{"compound": "clean (1̄11)-oriented monoclinic HfO₂ surface", "system": "surface Hf atom (bonded to 6 O, and to O of the adsorbate; 1.1 Å below the adsorbate-free surface's top heavy atom) beside intact adsorbed SiMe3(OMe), 0.76 nm⁻² coverage", "method": "HSE06 ΔSCF on r2SCAN+rVV10 geometries", "remark": "its lab check passed, but had no case like this; its calibration, in a metal, may not carry over; less sure for a transition metal in a compound", "Hf 4f7/2 binding energy (referenced to the vacuum level of the adsorbate-free surface, calibrated to one measured line) [eV]": 21.90}